Q: What does PBEsol give for C_Te in zinc telluride (charge -2)?
A: The C self-force constant (same in all directions) is 14.7 eV/Å².